exchange reaction HfH2F2(g) + BH3(g) → HfH3F(g) + BH2F(g) by r2SCAN-D4//ωB97X-D3(BJ) (remark: not checked against measurements) => ΔHr(T = 298 K) 97.7 kJ/mol
homogeneous gas-phase protolytic reaction between ZrH2Cl2 and H2 producing ZrH3Cl and HCl by PW6B95-D3(BJ)//ωB97X-D3(BJ) (remark: the same calculation in ωB97M-V missed its lab check on transition metals' reaction enthalpies) => ΔHr(T = 298 K) 210.4 kJ/mol
oxygen-transfer redox reaction Ru(CH2CHCHCH2)(CO)2(g) + N2O(g) → RuO(CH2CHCHCH2)(CO)2(g) + N2(g) by PW6B95-D3(BJ)//ωB97X-D3(BJ) (remark: the same calculation in ωB97M-V missed its lab check on transition metals' reaction enthalpies) => ΔHr(T = 298 K) -84.2 kJ/mol
homogeneous gas-phase protolytic reaction between WBr4Cl and HCl producing WBr3Cl2 and HBr by PW6B95-D3(BJ)//ωB97X-D3(BJ) (remark: the same calculation in ωB97M-V missed its lab check on transition metals' reaction enthalpies; strong spin-orbit coupling is left out) => ΔHr(T = 298 K) 4.4 kJ/mol
gas-phase oxidative addition RhCp + HF → RhHCpF by r2SCAN-D4//ωB97X-D3(BJ) (remark: the same calculation in ωB97M-V missed its lab check on transition metals' reaction enthalpies) => ΔHr(T = 298 K) -157.6 kJ/mol
gas-phase abstraction pathway from GeH4 + F to GeH3 + HF by ωB97M-V//ωB97X-D3(BJ) => ΔHr(T = 298 K) -205.9 kJ/mol, reaction Gibbs energy ΔrG at 100 °C and 1 bar -216.2 kJ/mol, reaction Gibbs energy ΔrG at 200 °C and 1 bar -219.0 kJ/mol, reaction Gibbs energy ΔrG at 300 °C and 1 bar -221.8 kJ/mol, reaction Gibbs energy ΔrG at 400 °C and 1 bar -224.5 kJ/mol
homogeneous gas-phase protolytic reaction between TaCl2F3 and HCl producing TaCl3F2 and HF by PBE0-D3(BJ)//ωB97X-D3(BJ) (remark: the same calculation in ωB97M-V missed its lab check on transition metals' reaction enthalpies) => ΔHr(T = 298 K) 24.1 kJ/mol
exchange reaction TiH2I2(g) + SiH4(g) → TiH3I(g) + SiH3I(g) by PBE0-D3(BJ)//ωB97X-D3(BJ) (remark: not checked against measurements) => ΔHr(T = 298 K) 121.0 kJ/mol
gas-phase insertion Co(tmeda)Cl2 + SiF2 → Co(SiClF2)(tmeda)Cl, tmeda: tetramethylethylenediamine by r2SCAN-D4//ωB97X-D3(BJ) (remark: the same calculation in ωB97M-V missed its lab check on transition metals' reaction enthalpies) => ΔHr(T = 298 K) -146.9 kJ/mol
the gas-phase protolysis ReCl5 + (CH3)2NNH2 → Re(CH3N(CH3)NH)Cl4 + HCl by r2SCAN-D4//ωB97X-D3(BJ) (remark: the same calculation in ωB97M-V missed its lab check on transition metals' reaction enthalpies; strong spin-orbit coupling is left out) => ΔHr(T = 298 K) -71.7 kJ/mol
gas-phase protolysis InCp + CH3C(O)OH → In(CH3C(O)O) + CpH by PBE0-D3(BJ)//ωB97X-D3(BJ) => ΔHr(T = 298 K) 6.7 kJ/mol
bimolecular oxidative-addition reaction between PtCl2(CO)2(g) and PH3(g) producing PtH(PH2)Cl2(CO)2(g) by PW6B95-D3(BJ)//ωB97X-D3(BJ) (remark: the same calculation in ωB97M-V missed its lab check on transition metals' reaction enthalpies) => ΔHr(T = 298 K) 82.4 kJ/mol
gas-phase oxidative addition NbHCp2 + SiH2Cl2 → NbH(SiH2Cl)Cp2Cl by PW6B95-D3(BJ)//ωB97X-D3(BJ) (remark: the same calculation in ωB97M-V missed its lab check on transition metals' reaction enthalpies; an atom bridges the metal and another atom in the product) => ΔHr(T = 298 K) -147.4 kJ/mol
the gas-phase protolysis W(OH)2Cl4 + H2O → W(OH)3Cl3 + HCl by ωB97M-V//ωB97X-D3(BJ) (remark: this method missed its lab check on transition metals' reaction enthalpies) => ΔHr(T = 298 K) -15.5 kJ/mol, reaction Gibbs energy ΔrG at 100 °C and 1 bar -15.3 kJ/mol, reaction Gibbs energy ΔrG at 200 °C and 1 bar -15.6 kJ/mol, reaction Gibbs energy ΔrG at 300 °C and 1 bar -16.0 kJ/mol, reaction Gibbs energy ΔrG at 400 °C and 1 bar -16.5 kJ/mol
the gas-phase ligand exchange Ti(CH3)2Cp2 + BH3 → TiH(CH3)Cp2 + BH2CH3 by PW6B95-D3(BJ)//ωB97X-D3(BJ) (remark: not checked against measurements) => ΔHr(T = 298 K) -45.2 kJ/mol
gas-phase abstraction pathway from SiCl(CH3)3 + F to SiCl(CH2)(CH3)2 + HF by PW6B95-D3(BJ)//ωB97X-D3(BJ) => ΔHr(T = 298 K) -134.9 kJ/mol
exchange reaction Ti(CH3)Cl3(g) + SiH2I2(g) → Ti(CH3)Cl2I(g) + SiH2ClI(g) by PBE0-D3(BJ)//ωB97X-D3(BJ) (remark: not checked against measurements) => ΔHr(T = 298 K) 1.8 kJ/mol
gas-phase reaction Hf(MeCp)2(CH3)2 + cyclo[CH2SiH2CH2SiH2] → Hf(CH2SiH2CH2SiH2(cyclo[CHCHCHCHC(CH3)]))(MeCp)(CH3)2, second reactant: a molecular model of a carbosilane ring of two Si; surface modeled: a low-k organosilicate by PW6B95-D3(BJ)//ωB97X-D3(BJ) (remark: not checked against measurements) => ΔHr(T = 298 K) 74.6 kJ/mol
gas-phase ligand exchange via proton transfer PtCl2(CO)2 + (CH3)2NNH2 → Pt(CH3N(CH3)NH)Cl(CO)2 + HCl by ωB97M-V//ωB97X-D3(BJ) (remark: this method missed its lab check on transition metals' reaction enthalpies) => ΔHr(T = 298 K) 49.4 kJ/mol, reaction Gibbs energy ΔrG at 100 °C and 1 bar 61.0 kJ/mol, reaction Gibbs energy ΔrG at 200 °C and 1 bar 64.6 kJ/mol, reaction Gibbs energy ΔrG at 300 °C and 1 bar 68.1 kJ/mol, reaction Gibbs energy ΔrG at 400 °C and 1 bar 71.6 kJ/mol
homogeneous gas-phase protolytic reaction between WO(CH3O)3Cl and CH3OH producing WO(CH3O)4 and HCl by PBE0-D3(BJ)//ωB97X-D3(BJ) (remark: the same calculation in ωB97M-V missed its lab check on transition metals' reaction enthalpies) => ΔHr(T = 298 K) 26.6 kJ/mol
exchange reaction RhHCl2(g) + SiH4(g) → RhH2Cl(g) + SiH3Cl(g) by PBE0-D3(BJ)//ωB97X-D3(BJ) (remark: not checked against measurements) => ΔHr(T = 298 K) -50.5 kJ/mol
homogeneous gas-phase protolytic reaction between Si(CH3)4 and CH3SH producing Si(CH3)3(SCH3) and CH4 by ωB97M-V//ωB97X-D3(BJ) => ΔHr(T = 298 K) -63.3 kJ/mol, reaction Gibbs energy ΔrG at 100 °C and 1 bar -61.5 kJ/mol, reaction Gibbs energy ΔrG at 200 °C and 1 bar -60.3 kJ/mol, reaction Gibbs energy ΔrG at 300 °C and 1 bar -59.0 kJ/mol, reaction Gibbs energy ΔrG at 400 °C and 1 bar -57.6 kJ/mol
the gas-phase protolysis SiBr(NH2)3 + NH3 → Si(NH2)4 + HBr by r2SCAN-D4//ωB97X-D3(BJ) => ΔHr(T = 298 K) 36.2 kJ/mol
the gas-phase silylation Ti(N(CH3)2)2Cl2 + Si2H6 → Ti(N(CH3)2)(SiH3)Cl2 + SiH3N(CH3)2 by PBE0-D3(BJ)//ωB97X-D3(BJ) (remark: not checked against measurements) => ΔHr(T = 298 K) 70.8 kJ/mol